Calculated properties

LDA predicts that CaY<sub>2</sub>ZrAs<sub>4</sub> (space group P2/m) has a mean density of states in a window of roughly ±0.4 eV centred on E<sub>F</sub> of 0.185 states/eV per atom.

HSE06 gives a neutral Ti-on-Nb antisite in TiNbRu2 (space group P4/mmm) (32-atom cell) a mean density of states in a window of roughly ±0.4 eV centred on E<sub>F</sub> of 0.501 states/eV per atom.